First-principles data

Compound	System	Method	Remark	Result
free-standing (110) slab of tetragonal (P42/nmc) Hf0.5Zr0.5O2 with 6 cation layers	indexed with a = 3.6 Å, b = 3.6 Å, c = 5.2 Å, Hf and Zr on alternating planes, each surface with 1 NH in place of O per 26 Å²	r2SCAN+rVV10	not checked against measurements; it may have no barrier to the lower form; only metastable	cation layer 1–2 spacing change vs. bulk (layer 1 at surface, avg. of both sides) 0.8 %; cation layer 2–3 spacing change vs. bulk (layer 1 at surface, avg. of both sides) 1.8 %; cation layer 3–4 spacing change vs. bulk (layer 1 at surface, avg. of both sides) 1.2 %
amorphous indium gallium zinc oxide with an atomic ratio of In:Ga:Zn = 1:4:1	In atom (bonded to 5 O; 3.42 Å from the defect) at an O vacancy holding one H (charge +1; as H on metal; the missing O was bonded to 1 In and 2 Ga; nearest metals Ga at 1.7 Å, Ga at 1.9 Å, In at 2.2 Å, Ga at 3.4 Å and In at 3.4 Å)	r²SCAN	such values missed their lab check, which had only other elements; a learned potential made the glass	quadrupole coupling constant C_Q of ¹¹⁵In 256 MHz; electric-field-gradient (EFG) asymmetry η 0.74
(31-43) twin boundary in A3 Ti	-	PBEsol	the same calculation in r2SCAN missed its lab check; may depend on the cell's size; the boundary is a wide layer	grain boundary energy per unit area 0.671 J/m^2
HfCl4 adsorbed on Cl-terminated Si(100)-(2×1) with one Cl per dimer atom	0.85 intact molecules per nm²	ωB97M-V//r2SCAN+rVV10	not checked against measurements	adsorption energy E_ads (negative = exothermic) -0.38 eV
decomposition of surface-bound COOH to surface-bound CO and OH on silicon-terminated Mo3Si(110)	-	rev-vdW-DF2	this method missed its lab check; the saddle is mainly another motion than the bond's breaking	activation energy from the adsorbed reactant 0.59 eV
splitting of chemisorbed Co(CO) into a cobalt adatom and adsorbed CO on Co(0001)	-	RPBE//rev-vdW-DF2	the top lies below the separated reactants or products	activation energy from the adsorbed reactant -0.03 eV
amorphous InGaZnO4	Zn atom (bonded to 4 O; 3.41 Å from the defect) at an O vacancy holding two H (charge 0; as two H on metals; the missing O was bonded to 2 In, 1 Ga and 1 Zn; nearest metals Ga at 2.1 Å, In at 2.2 Å, Zn at 2.3 Å, In at 2.5 Å and Zn at 3.2 Å)	r²SCAN	such values missed their lab check; a learned potential made the glass; the sign means little, as η is near 1	⁶⁷Zn NMR quadrupolar coupling parameter C_Q -22.4 MHz; electric-field-gradient (EFG) asymmetry η 0.92
third transition state in the aqueous cleavage of the Ge-O bond of GeF3-OGe(OH)3 (a cluster model of GeO2) by F⁻	3 further explicit waters, etchant at 1 mol/L, associative path; at this point: 3 H transfers	ωB97M-V/SMD//B3LYP-D4	-	Ge-O WBO (bond to leaving group) 0.53; intrinsic atomic orbital partial charge on the central germanium atom 1.82 e; IAO atomic charge on the departing O atom -0.92 e
surface reaction CCCHCHCCC_ads → CCHCHCC_ads + C2_ads over Mo(110)	-	optB88-vdW//rev-vdW-DF2	the same calculation in rev-vdW-DF2 missed its lab check; the saddle has no imaginary mode on a rigid slab	activation energy from the adsorbed reactant 1.03 eV
gas-phase reaction PMe2(NHtBu) → PMe2 + NHtBu	-	a collision-limit estimate on ωB97M(2)//PBE0-D3(BJ)	not checked against measurements	upper-limit estimate of log10(k_∞ / s⁻¹) at T = 200 °C -15.9; upper-limit estimate of log10(k_∞ / s⁻¹) at T = 300 °C -9.6; upper-limit estimate of log10(k_∞ / s⁻¹) at T = 400 °C -5.2
gas-phase dissociative electron attachment e⁻ + BF3(py) → BF2(py)⁻ + F	py: pyridine	PBE0-D3(BJ)//ωB97X-D3(BJ)	not checked against measurements	thermodynamic energy threshold E_thr at 0 K 5.18 eV
an adlayer of NH3 on Al/Ir-terminated IrAl(110)	1.02 nm² cell	rev-vdW-DF2	not checked against measurements	adsorption energy per adsorbate averaged over the adlayer, 1.0 per square nanometre, negative if bound -0.93 eV; adsorption energy per adsorbate averaged over the adlayer, 2.0 per square nanometre, negative if bound -0.86 eV; adsorption energy per adsorbate averaged over the adlayer, 2.9 per square nanometre, negative if bound -0.78 eV; adsorption energy per adsorbate averaged over the adlayer, 3.9 per square nanometre, negative if bound -0.73 eV; adsorption energy per adsorbate averaged over the adlayer, 4.9 per square nanometre, negative if bound -0.64 eV; adsorption energy per adsorbate averaged over the adlayer, 5.9 per square nanometre, negative if bound -0.55 eV
O dangling bond (backed by one Hf) near the interface of amorphous HfO2 on monolayer WSe2	d_int = 1.3 Å (in a-HfO2, from interface #1)	TASK	one site in one model; a metastable level in HSE06; the same calculation in HSE06 missed its lab check	defect level (+1/0) above the valence band edge of monolayer WSe2 0.21 eV
Si-Br bond breaking in SiH3-Br (etchant: HF, solvent: water)	1 M etchant, 3 more waters treated explicitly, associative channel	B3LYP-D4/C-PCM	this method missed its lab check	ΔG at 25 °C from the lower to the upper of the two points defining the ωB97M-V barrier 28.7 kJ mol⁻¹
gas-phase reaction In(NMe2)2(OiPr) → In(NMe2)(OiPr) + NMe2	-	ωB97M-V//PBE0-D3(BJ)	not checked against measurements	BDE at 298 K 227.7 kJ mol⁻¹; ΔG (298 K, 1 bar) 172 kJ mol⁻¹; ΔG (500 K, 1 bar) 132 kJ mol⁻¹; ΔG (700 K, 1 bar) 92 kJ mol⁻¹
a-SiO2 (4.1 OH/nm²)	reaction O-H* + EtI → O-C2H5* + HI (EtI = iodoethane), A = 1.45 nm² per cell	rev-vdW-DF2//r2SCAN+rVV10	not checked against measurements; one patch of a glass that a learned potential made; the slab has a lower form	reaction energy before product desorption, relative to the separated reactants -0.18 eV; energy of the separated products relative to the separated reactants 0.32 eV; by-product desorption energy 0.50 eV
gas-phase complex formed by MoOCl4 and Si(OH)(OSiH3)3 before they react to give MoO(OSi(OSiH3)3)Cl3 with loss of HCl	singlet; second reactant: a molecular model of a lone silanol; surface modeled: silica	ωB97M-V//ωB97X-D3(BJ)	not checked against measurements	enthalpy at 298 K with respect to the infinitely separated reactants -71.2 kJ mol⁻¹
beta-silicon nitride	Os atom occupying a Si lattice site (OsSi), M_tot = 1 μ_B at q = -5, M_tot = 0 μ_B at q = -6	r²SCAN	an unsure charge correction; such barriers missed their lab check, and real ones can be far lower	classical electron trapping barrier from configuration-coordinate potential energy curves, defect charge -5 before capture 0.08 eV; Marcus-theory energy barrier to electron capture, initial charge -5 0.07 eV
gas-phase reaction between MoO2F2 and SiH4 yielding the addition product Mo(SiH3O)(OH)F2	-	r2SCAN-D4//ωB97X-D3(BJ)	not checked against measurements	enthalpic barrier at 298 K from infinitely separated reactants along the singlet reaction path 146.4 kJ mol⁻¹
amorphous indium gallium zinc oxide (In:Ga:Zn = 2:3:1 in atomic ratio) with interstitial hydrogen	averaged across sites	HSE06	a learned potential made the glass; not checked against measurements; in r2SCAN it would probably ionise first at some sites	min. hopping barrier (single hop), H moving among metals, charge state -1 0.93 eV
otherwise H-saturated 4H-SiC(11-20)	reaction SiHCl3(g) → SiCl3* + H* (dissociative adsorption; SiCl3 goes to the Si atom and H to the C atom) at two bonded surface atoms (bare Si and bare C), A = 1.07 nm² per surface cell	r2SCAN+rVV10	-	zero-point vibrational energy (ZPVE) correction to the adsorption energy of the reactant before it reacts 0.01 eV; ZPE correction to the reaction energy, separated reactants → product 0.11 eV
pristine Ru(0001)	pentanenitrile adsorbed, A = 1.01 nm² per cell	optB88-vdW//r2SCAN+rVV10	not checked against measurements	energy of molecular adsorption, with negative values meaning bound -2.03 eV
V–I pair (neutral atoms, isolated)	lowest electronic state found, relative to the separated-atom limit	scalar-relativistic PBE0	not checked against measurements	pair potential V(r) at r = 1.3 Å 51.62 eV; pair potential V(r) at r = 1.4 Å 34.52 eV; pair potential V(r) at r = 1.5 Å 22.69 eV; pair potential V(r) at r = 1.6 Å 14.41 eV; pair potential V(r) at r = 1.8 Å 4.584 eV; pair potential V(r) at r = 2 Å -0.137 eV
amorphous In-Ga-Zn oxide (In:Ga:Zn = 1:1:4)	O atom (bonded to 1 In and 3 Zn; 3.99 Å from the defect) at an O vacancy (charge +2; the missing O was bonded to 1 In, 1 Ga and 1 Zn; nearest metals Ga at 1.9 Å, In at 2.1 Å, Zn at 2.3 Å, Zn at 3.2 Å and Zn at 3.3 Å)	r²SCAN	not checked against measurements; a learned potential made the glass; includes a lasting rearrangement of the glass; without the cell's charged background, about 0.2 eV higher per unit of positive charge; with the core hole its sign may differ	initial-state O 1s core-level binding energy shift relative to the O average in the defect-free film 0.00 eV; initial-state oxygen 1s core-electron binding energy minus that of the same atom without the defect 0.22 eV